Simulation summary

crystal	space group	system	functional	remark	result
bixbyite In2O3	Ia-3	Mg on In's site next to Ti on In's site, charge +1, spin 1/2, on the In site with 6 O at a mean 2.18 Å and the In site with 6 O at a mean 2.19 Å, about C1 symmetry, nucleus: O with 1 Ti at 1.93 Å, 1 In at 2.36 Å and 1 Mg at 2.48 Å, with the most spin	r²SCAN on HSE06 geometries	a lower, rearranged state exists; in a test radical the isotropic part was over 25% off the all-electron value	¹⁷O hyperfine coupling (Axx + Ayy + Azz)/3 -87.2 MHz; uniaxial hyperfine constant b of the oxygen-17 nucleus (A∥ = a + 2b) -91.1 MHz
rutile GeO2	#136	Ga-Ga pair (Ga_{Ge}–Ga_{Ge}), charge 0, spin 1, about Cs symmetry, nucleus: O with 2 Ge at 1.96 to 2.02 Å and 1 Ga at 2.08 Å, 3.0 Å from the atom with the most spin	PBEsol on HSE06 geometries	not a gapped ground state in this method	¹⁷O hyperfine coupling (Axx + Ayy + Azz)/3 -8.74 MHz; uniaxial hyperfine constant b of the oxygen-17 nucleus (A∥ = a + 2b) -32.4 MHz; ¹⁷O quadrupole coupling constant -2.16 MHz; Voronoi atomic spin population ρ 0.435 electrons
beta-Ga2O3	-	Cl-Ca pair (Cl_{O}–Ca_{Ga}), charge +1, spin 1/2, on the O site with 3 Ga at a mean 1.91 Å and the Ga site with 6 O at a mean 2.00 Å, about C1 symmetry, nucleus: O with 3 Ga at 1.86 to 1.96 Å, 2.71 Å from the atom with the most spin	DD-PBE0 on HSE06 geometries	-	¹⁷O hyperfine coupling (Axx + Ayy + Azz)/3 -10.3 MHz; uniaxial hyperfine constant b of the oxygen-17 nucleus (A∥ = a + 2b) -8.30 MHz; ¹⁷O quadrupole coupling constant 6.76 MHz; Voronoi atomic spin population ρ 0.044 electrons
low quartz (O2Si)	-	K-Mg pair (K_{i}–Mg_{Si}), charge 0, spin 1/2, about C1 symmetry, nucleus: O with 2 Si at 1.64 to 1.66 Å and 1 K at 2.77 Å, 5.01 Å from the atom with the most spin	DD-PBE0 on HSE06 geometries	HSE06, which gave the structure, may spread the hole too far	¹⁷O hyperfine coupling (Axx + Ayy + Azz)/3 -5.71 MHz; uniaxial hyperfine constant b of the oxygen-17 nucleus (A∥ = a + 2b) -1.30 MHz; ¹⁷O quadrupole coupling constant -5.72 MHz; Voronoi atomic spin population ρ 0.006 electrons
ordered Hf0.5Zr0.5O2	#7	Ta dopant on a Hf site, polar orthorhombic phase, Hf and Zr in alternate (001) planes, charge -1, spin 1, about C1 symmetry, nucleus: O with 1 Hf at 2.02 Å, 1 Zr at 2.08 Å and 1 Ta at 2.17 Å, 2.17 Å from the atom with the most spin	r²SCAN on HSE06 geometries	in a test radical the isotropic part was over 25% off the all-electron value	¹⁷O hyperfine coupling (Axx + Ayy + Azz)/3 -2.70 MHz; uniaxial hyperfine constant b of the oxygen-17 nucleus (A∥ = a + 2b) 1.13 MHz
cubic O3Y2	-	vacancy-vacancy pair (v_{Y}–v_{O}), charge -2, spin 1/2, on the Y site with 6 O at a mean 2.28 Å, about C1 symmetry, nucleus: O with 4 Y at 2.25 to 2.35 Å, 2.35 Å from the atom with the most spin	HSE06	-	¹⁷O hyperfine coupling (Axx + Ayy + Azz)/3 -11.5 MHz; uniaxial hyperfine constant b of the oxygen-17 nucleus (A∥ = a + 2b) -2.57 MHz; ¹⁷O quadrupole coupling constant 0.49 MHz; ηQ 0.74; Voronoi atomic spin population ρ 0.044 electrons; PAW-sphere s spin population of the atom 0.001 electrons
sapphire (Al2O3)	-	Y-C pair (Y_{Al}–C_{O}), charge -1, spin 1/2, about C1 symmetry, nucleus: O with 3 Al at 1.81 to 1.95 Å and 1 Y at 2.12 Å, 4.2 Å from the atom with the most spin	PBEsol on HSE06 geometries	-	¹⁷O hyperfine coupling (Axx + Ayy + Azz)/3 -9.89 MHz; uniaxial hyperfine constant b of the oxygen-17 nucleus (A∥ = a + 2b) -3.56 MHz; ¹⁷O quadrupole coupling constant 2.93 MHz; Voronoi atomic spin population ρ 0.021 electrons
ferroelectric orthorhombic HfO2	-	Y-Ta pair (Y_{Hf}–Ta_{Hf}), charge -1, spin 1/2, about C1 symmetry, nucleus: O with 3 Hf at 2.13 to 2.25 Å and 1 Ta at 2.14 Å, 2.14 Å from the atom with the most spin	HSE06	the electron may be partly the host's own	¹⁷O hyperfine coupling (Axx + Ayy + Azz)/3 1.31 MHz; uniaxial hyperfine constant b of the oxygen-17 nucleus (A∥ = a + 2b) -3.52 MHz; Voronoi atomic spin population ρ 0.040 electrons; p-orbital spin population in the atom's PAW sphere 0.007 electrons
tetragonal O3SrTi	#140	Ru dopant on a Ti site, charge +2, spin 1, about C1 symmetry, nucleus: O with 1 Ti at 1.96 Å, 1 Ru at 1.97 Å and 2 Sr at 2.72 to 2.76 Å, 1.97 Å from the atom with the most spin	HSE06	some of the distortion may be the host's own	¹⁷O hyperfine coupling (Axx + Ayy + Azz)/3 -1.32 MHz; uniaxial hyperfine constant b of the oxygen-17 nucleus (A∥ = a + 2b) 3.84 MHz; ¹⁷O quadrupole coupling constant -4.50 MHz; ηQ 0.02; Voronoi atomic spin population ρ 0.088 electrons; PAW-sphere s spin population of the atom 0.001 electrons
hafnon (HfO4Si)	-	H-Si pair (H_{i}–Si_{Hf}), charge +2, spin 1/2, about C1 symmetry, nucleus: O with 1 Si at 1.64 Å and 2 Hf at 2.16 to 2.23 Å, 2.5 Å from the atom with the most spin	PBEsol on HSE06 geometries	-	¹⁷O hyperfine coupling (Axx + Ayy + Azz)/3 -13.9 MHz; uniaxial hyperfine constant b of the oxygen-17 nucleus (A∥ = a + 2b) -23.6 MHz; ¹⁷O quadrupole coupling constant 1.96 MHz; Voronoi atomic spin population ρ 0.148 electrons
monoclinic O2Zr	#14	Co dopant on a Zr site, charge +2, spin 5/2, about C1 symmetry, nucleus: O with 1 Co at 2.18 Å and 2 Zr at 2.25 to 2.30 Å, 2.18 Å from the atom with the most spin	HSE06	a lower, rearranged state exists; the ground state is unsure	¹⁷O hyperfine coupling (Axx + Ayy + Azz)/3 -20.1 MHz; uniaxial hyperfine constant b of the oxygen-17 nucleus (A∥ = a + 2b) -24.3 MHz; ¹⁷O quadrupole coupling constant -14.3 MHz; ηQ 0.19; Voronoi atomic spin population ρ 0.983 electrons; PAW-sphere s spin population of the atom 0.019 electrons
A-type La2O3	-	vacancy-F pair (v_{La}–F_{O}), charge -3, spin 1/2, on the O site with 4 La at a mean 2.39 Å, about Cs symmetry, nucleus: O with 4 La at 2.33 to 2.43 Å, 2.43 Å from the atom with the most spin, mean of 2 alike	HSE06	-	¹⁷O hyperfine coupling (Axx + Ayy + Azz)/3 -2.19 MHz; uniaxial hyperfine constant b of the oxygen-17 nucleus (A∥ = a + 2b) -3.78 MHz; ¹⁷O quadrupole coupling constant 1.00 MHz; ηQ 0.52; Voronoi atomic spin population ρ 0.070 electrons; p-orbital spin population in the atom's PAW sphere 0.014 electrons